Calculated properties

formula; symmetry; system; functional; remark; result
Ga₂TeSe; Cm; -; optB88-vdW; -; directionally averaged hole effective mass (harmonic mean) 0.158 m_0
Zn₃GeO₄; R3m; -; rev-vdW-DF2; doubtful: the gap is so narrow that the bands may be inverted; directionally averaged hole effective mass (harmonic mean) 3.362 m_0
CdZnSSe; P3m1; ε_[0001] = +2.4%, uniaxial; DFT (LDA); -; "directionally averaged hole effective mass (harmonic mean) 0.177 m_0; strain energy 3.912 meV per atom; uniaxial tensile stress (negative in compression) 2.362 GPa"
La₂LuTaO₇; Cmmm; -; DFT-PBE; doubtful; directionally averaged hole effective mass (harmonic mean) 1.409 m_0
SrSnF₄; R3̄m; -; DFT-PBEsol; -; directionally averaged hole effective mass (harmonic mean) 3.161 m_0
Sc₃In₂Al₃N₈; Cm; -; SCAN; -; directionally averaged hole effective mass (harmonic mean) 0.514 m_0
Sn4S5Se3; Cm; +3% uniaxial strain along [010]; PBE+D3(BJ); -; "directionally averaged hole effective mass (harmonic mean) 0.684 m_0; strain energy 6.198 meV per atom; uniaxial tensile stress (negative in compression) 2.744 GPa"
HgInAlTe₄; I4̄; -; PBE+D3(BJ); -; directionally averaged hole effective mass (harmonic mean) 0.203 m_0
Ga2Al4As3Sb3; Cm; -; PBE+D3(BJ); doubtful; directionally averaged hole effective mass (harmonic mean) 0.144 m_0
orthorhombic Ag2SO4; Fddd; -; DFT-PBE; doubtful; directionally averaged hole effective mass (harmonic mean) 1.194 m_0
nickel orthotitanate; Fd3̄m; -; DFT-PBEsol; -; "directionally averaged hole effective mass (harmonic mean) 1.675 m_0; largest single-site spin moment (m_max) 1.497 μB"
orthorhombic tridymite (silicon dioxide); C222₁; ε_[100] = +0.5%, uniaxial; DFT-r2SCAN; doubtful; directionally averaged hole effective mass (harmonic mean) 2.333 m_0
Pb4Sb2S5Te2; R-3m; -2.4% uniaxial strain along [1-100]; r2SCAN+rVV10; -; "directionally averaged hole effective mass (harmonic mean) 0.134 m_0; strain energy 3.327 meV per atom; uniaxial tensile stress (negative in compression) -1.591 GPa"
In₂AlN₃; Cmc2₁; -1.6% (100) biaxial strain; revPBE+D3(BJ); -; "directionally averaged hole effective mass (harmonic mean) 0.411 m_0; strain energy 5.538 meV per atom; average of the two in-plane principal stresses (tension taken as positive) -3.993 GPa"
Cd₄Pb₂SeS₅; P3m1; -; DFT-PBEsol; -; directionally averaged hole effective mass (harmonic mean) 1.181 m_0
titanium orthosilicate; F4̄3m; -; DFT (LDA); doubtful; directionally averaged hole effective mass (harmonic mean) 1.603 m_0
GeSiO4; Cc; -1% biaxial strain in the (100) plane; DFT-r2SCAN; doubtful; directionally averaged hole effective mass (harmonic mean) 7.101 m_0
Ga₂AlN₃; Imm2; ε_[010] = +2%, uniaxial; DFT-r2SCAN; -; "directionally averaged hole effective mass (harmonic mean) 0.599 m_0; strain energy 4.101 meV per atom; uniaxial tensile stress (negative in compression) 5.886 GPa"
h-boron nitride; -; -; optB88-vdW; doubtful; directionally averaged hole effective mass (harmonic mean) 0.984 m_0
InGa₂AlO₆; R3; under biaxial strain of +1.5% in the (0001) plane, other dimensions fixed; DFT-PBE; -; "directionally averaged hole effective mass (harmonic mean) 1.775 m_0; strain energy 6.619 meV per atom; average of the two in-plane principal stresses (tension taken as positive) 6.864 GPa"
ZrSiC₂; P3m1; -; DFT-r2SCAN; -; directionally averaged hole effective mass (harmonic mean) 1.046 m_0
cubic PbHfO3; Pm-3m; -; DFT-PBE; doubtful; directionally averaged hole effective mass (harmonic mean) 1.653 m_0
Ba₂ZrPbO₆; P4/mmm; -; DFT-PBEsol; doubtful; directionally averaged hole effective mass (harmonic mean) 0.843 m_0
baddeleyite-type hafnium dioxide; -; under biaxial strain of +2% in the (001) plane, other dimensions fixed; DFT-PBEsol; -; directionally averaged hole effective mass (harmonic mean) 2.232 m_0